DFT results

At the r²SCAN level, Zr2TiN2 (C2/m) shows an ε2^inter(0.5 eV) of 49, an ε2^inter(0.75 eV) of 43, an ε2^inter(1 eV) of 31, an ε2^inter(1.25 eV) of 27, an ε2^inter(1.5 eV) of 26 and an ε2^inter(2 eV) of 17.

According to r²SCAN, the zirconium silicide Zr2Si (I4/mcm) has a compression modulus of 132 GPa.

According to r²SCAN, Sn3AsP2 (I4/mmm) has a ħω_p of 8.67 eV, a root-mean-square Fermi velocity of 14.4 ×10⁵ m/s, a bulk resistivity × electron mean free path of 9.50 ×10⁻¹⁶ Ω m², a lowest Drude plasma frequency of 8.42 eV, a largest principal plasma frequency of 8.79 eV and a product of resistivity and electron mean free path along the most favourable axis of 9.24 ×10⁻¹⁶ Ω m².

According to r²SCAN, Mg2IrAl3 intermetallic (P63/mmc) has a mean net atomic charge of Mg from Bader analysis of 1.60 e, a mean net atomic charge of Ir from Bader analysis of -5.03 e and a mean net atomic charge of Al from Bader analysis of 0.61 e.

At the r²SCAN level, the scandium zinc selenide Sc2ZnSe (Cmcm) shows a Zn–Zn nearest-neighbor distance of 2.60 angstrom and a shortest Sc–Se distance of 2.67 angstrom.

At the r2SCAN+rVV10 level, In5AtBr4 (C2/m) shows a ΔE_hull of 60 meV/atom, a ρ_calc of 5.42 g/cc and a formation energy with SOC of -0.587 eV per atom.

According to r2SCAN+rVV10, Cs2TcOBr5 (I4mm) has a ΔE_hull of 87 meV/atom, a cohesion energy of 3.42 eV per atom and a ρ_calc of 4.45 g/cc.

According to r2SCAN+rVV10, C6H6N10O8 (P-1) has a mean net atomic charge of C from Bader analysis of 0.82 e, a mean net atomic charge of H from Bader analysis of 0.50 e, a mean net atomic charge of O from Bader analysis of -0.50 e and a mean net atomic charge of N from Bader analysis of -0.39 e.

According to r²SCAN, Ag5Ge2O6 (P-31m) has a formation energy per atom of -0.85 eV per atom.

At the r2SCAN + SOC level, AlTeBr (P21/c) shows a VB spin splitting of 0.00 meV, a spin-splitting parameter α of the valence band of 0.00 eV Å, a conduction-band spin splitting Δc of 0.00 meV and a linear spin-splitting coefficient of the conduction band of 0.00 eV Å.

According to r2SCAN+rVV10, CaY2Te4 (Cmcm) has a me* of 0.49 m_e.

According to r²SCAN, BaNi3Cu2 intermetallic (P6/mmm) has a Ba-site Vzz of 9.31 ×10²¹ V/m², a Ba quadrupolar asymmetry parameter ηQ of 0.00, a magnitude of the Ba quadrupole coupling constant of 53.1 MHz, a highest-frequency Ba NQR line of 26.6 MHz, a Ni-site Vzz of 2.61 ×10²¹ V/m² and a Ni quadrupolar asymmetry parameter ηQ of 0.69.

According to r2SCAN + SOC, C16H6O10Ti2 (I4122) has a VB spin splitting of 0.00 meV and a conduction-band spin splitting Δc of 5 meV.

At the r²SCAN level, Ce2S3F (Ibam) shows a saturation magnetization of 0.082 T and a Fermi-level spin polarization of 100 %.

According to r²SCAN, La3Pd4 intermetallic (Cmcm) has a wavelength of the dip in reflectivity of 430 nm and a minimum reflectance of the dip of 40 %.

At the r2SCAN+U level, Ce4NbO10 (R-3m) shows an ε2^inter(3 eV) of 5.5 and an ε2^inter(5 eV) of 4.7.

At the HSE level, KSb3O4Br2 (Amm2) shows a computed min. direct gap of 3.15 eV, a computed energy gap including spin-orbit interaction of 2.61 eV and a computed Eg^dir (with SOC) of 3.10 eV.

According to r2SCAN+rVV10, C4H10Cl2N6O4Zn (P21/c) has a ⟨V_Bader⟩(Zn) of 9.0 Å^3, a ⟨V_Bader⟩(C) of 3.8 Å^3, a ⟨V_Bader⟩(O) of 15.0 Å^3, a ⟨V_Bader⟩(N) of 15.1 Å^3, a ⟨V_Bader⟩(H) of 2.9 Å^3 and a ⟨V_Bader⟩(Cl) of 31.7 Å^3.

At the r²SCAN level, PrVO4 (P21/c) shows a me* of 5.00 m_e.

According to r²SCAN, Ba2Ag3InGa4 intermetallic (P-4m2) has a mean net atomic charge of Ba from Bader analysis of 1.26 e, a mean net atomic charge of Ag from Bader analysis of -0.60 e, a mean net atomic charge of In from Bader analysis of -0.08 e and a mean net atomic charge of Ga from Bader analysis of -0.16 e.

According to r²SCAN, NbCo2Ir intermetallic (Ama2) has a DOS(EF) (with SOC) of 0.55 per eV per atom and an E_coh (SOC) of 5.75 eV per atom.

At the r²SCAN level, Dy3Rh3Ga8 intermetallic (Immm) shows a wavelength of the dip in reflectivity of 480 nm and a minimum reflectance of the dip of 49 %.

According to r²SCAN, NiPt intermetallic (Cmcm) has a worst-axis ρ0λ of 10.9 ×10⁻¹⁶ Ω m² and a charge-current spin polarization Pj of 38 %.

At the r2SCAN+rVV10 shifted to the HSE06 gap level, MnSiS4 (C2/m) shows a static refractive index n(0) of 3.15, an electronic dielectric constant of 9.92, an index of refraction at 589 nm of 4.11, a zero-frequency electronic birefringence Δn(0) of 0.630, a birefringence at a wavelength of 589 nm of 1.370 and a photon energy at which the direct absorption coefficient reaches 1 μm⁻¹ of 1.48 eV.